First-principles data

## CsYW2O8 (P-3m1)
r2SCAN results
EFG tensor eigenvalue V_zz for Cs: -4.27 ×10²¹ V/m²
asymmetry parameter of the electric field gradient at Cs: 0.00
absolute value of the nuclear quadrupole coupling constant of cesium: 0.354 MHz
frequency of the uppermost Cs NQR line: 0.076 MHz
EFG tensor eigenvalue V_zz for Y: -3.07 ×10²¹ V/m²
asymmetry parameter of the electric field gradient at Y: 0.00

## Zn2Fe7O12 (I41/amd)
r²SCAN+U results
G: 71.2 GPa
Young's modulus of elasticity: 189 GPa
lateral contraction ratio ν: 0.33
D_calc: 5.21 g/cc
bulk modulus under hydrostatic loading: 182 GPa
universal anisotropy index A^U: 0.55